r²SCAN predicts that Ca2Ga2Ge in C2/m has a resistivity times mean free path along worst axis of 74.4 ×10⁻¹⁶ Ω m². r²SCAN predicts that intermetallic Pt2Ag5Au5 in C2/m has a resistivity times mean free path along worst axis of 18.3 ×10⁻¹⁶ Ω m². r²SCAN gives lanthanum manganese ruthenium silicide (La4Mn3RuSi4) in P-4m2 a resistivity times mean free path along worst axis of 48.6 ×10⁻¹⁶ Ω m² and a spin polarisation of current of 20 %. r²SCAN+U predicts that infinite-layer NdNiO2 has a resistivity times mean free path along worst axis of 122 ×10⁻¹⁶ Ω m². r²SCAN predicts that intermetallic Ni6Cu3Al in P21/m has a resistivity times mean free path along worst axis of 13.6 ×10⁻¹⁶ Ω m² and a spin polarisation of current of 63 %. r²SCAN+rVV10 gives intermetallic La12Co5Pt in C2/m a resistivity times mean free path along worst axis of 34.6 ×10⁻¹⁶ Ω m² and a spin polarisation of current of -4 %. r²SCAN gives Mg3Cu4Ge4 in Immm a resistivity times mean free path along worst axis of 20.6 ×10⁻¹⁶ Ω m². r²SCAN gives intermetallic LaMg4Ni in Pmma a resistivity times mean free path along worst axis of 25.4 ×10⁻¹⁶ Ω m². r²SCAN predicts that Ba5Ga2As in I4/mcm has a resistivity times mean free path along worst axis of 170 ×10⁻¹⁶ Ω m² and a spin polarisation of current of 6 %. r²SCAN gives ScCuGe2 in Cmcm a resistivity times mean free path along worst axis of 33.6 ×10⁻¹⁶ Ω m². r²SCAN predicts that intermetallic PdCu3Al4 in P4/mmm has a resistivity times mean free path along worst axis of 25.9 ×10⁻¹⁶ Ω m². r²SCAN gives intermetallic Y2Mg17Ru4 in I-42m a resistivity times mean free path along worst axis of 38.7 ×10⁻¹⁶ Ω m². r²SCAN predicts that YHf5 in P-62m has a resistivity times mean free path along worst axis of 22.3 ×10⁻¹⁶ Ω m². r²SCAN predicts that ZrTiNi2 in Amm2 has a resistivity times mean free path along worst axis of 19.7 ×10⁻¹⁶ Ω m². r²SCAN predicts that Sc4HfZr3N8 in R-3m has a resistivity times mean free path along worst axis of 11.8 ×10⁻¹⁶ Ω m². r²SCAN gives intermetallic MnAu3Al2 in Cmmm a resistivity times mean free path along worst axis of 23.7 ×10⁻¹⁶ Ω m².